DFT results

With r2SCAN, we obtain for Sn2Cd15Sr2 [R-3m, No. 166] a magnetic moment per atom of 0.00 μB/atom.
With r2SCANh, we obtain for BaGa2GeSe6 [P1] a mean atomic volume of 27.2 Å³/atom.
Calculations on 4H-ZnS with r2SCAN yield a calculated density of 4.13 g/cc, a decomposition energy (negative if stable) of -598 meV atom⁻¹ and a cohesive energy of 3.19 eV atom⁻¹. In experiments on ZnS (phase not stated), the density is 4.11 g/cm³ and the cohesive energy is 145.8 kcal/mol (atomization energy per formula unit).
Calculations on Ba2VCl6 [P21/c] with r2SCAN yield a mean atomic volume of 27.9 Å³/atom.
Calculations on Cu8Ge [I4/mmm, No. 139] with r2SCAN yield an a* − b* of -5.3.
Calculations on PdMnO4 [P2_1/c, No. 14] with PBEsol+U, on the structure from r2SCAN yield an electronic part of the relative permittivity (ε_el) of 21.56.
Calculations on RbCO2N3 [Pm] with HSE06 yield an E_form of -0.23 eV atom⁻¹.
Calculations on Pd2CsSb [Pmmn, No. 59] with the Boltzmann equation for a metal (r2SCAN, scaled by Ziman's formula, with PBEsol's spin-orbit correction) yield a phonon-limited resistivity at 77 K from the Ziman formula (r2SCAN, including any spin-orbit correction) of 4.86 μΩ-cm.